r²SCAN+rVV10 gives W2Se3S4 (C2) a ρ_calc of 5.82 g/cm³, an energy relative to the most stable decomposition products of 39 meV per atom and an atomization energy per atom of 4.71 eV/atom. r²SCAN+D4 predicts that YGeAsTe (R3m) has a volume per atom of 27 Å³ per atom. r2SCAN predicts that Li3Sb2P3O12 (P2_1/c) has a ρ_calc of 3.49 g/cm³, an energy relative to the most stable decomposition products of 45 meV per atom and an atomization energy per atom of 4.91 eV/atom. r²SCAN+D4 gives a neutral Se vacancy in GeSe (R-3m) (Se-rich) a ΔEf of 2.3 eV.